Simulation summary

- hydroxylated monoclinic HfO2(-111) surface (2.3 terminal OH/nm², 2.3 bridging OH/nm²), surface O atom (bonded to 2 Hf, and to Zr of the adsorbate; 0.7 Å below the adsorbate-free surface's top heavy atom) beside the adsorbed product of the step O-H* + O-Zr(C5H5)(NMe2)2* → (O)2Zr(C5H5)(NMe2)* + HNMe2 (earlier: ZrCp(NMe2)3 binds at O-H and loses NMe2 as HNMe2), 0.76 nm⁻² coverage: r2SCAN ΔSCF on r2SCAN+rVV10 geometries (remark: its lab check passed, but had no case like this; the product may have lower forms) O 1s binding energy (referenced to the vacuum level of the adsorbate-free surface, calibrated to one measured line) 534.71 eV, EB(O 1s) − EB(substrate O 1s) -0.49 eV, O 1s XPS shift due to initial-state effects, measured from the substrate's own peak -0.52 eV, final-state term of ΔEB(O 1s) relative to the substrate peak 0.03 eV